Simulation summary

| crystal | symmetry | case | theory | defect formation energy [eV] |
|---|---|---|---|---|
| rock-salt LaS | Fm-3m | neutral H interstitial, 32-atom cell, S-rich | PET-MAD-S 1.6 (machine-learned potential) | -0.16 |